DFT results

At the r2SCAN level, pyrochlore Lu2Ti2O7 in Fd-3m shows a cell volume per atom of 11.4 A^3/atom.
According to r2SCAN+D4, PtTeSe in #156 has a mass density of 9.75 g/cm³, a decomposition energy (negative if stable) of 16 meV per atom and a density of states at the Fermi level of 0.29 per eV per atom.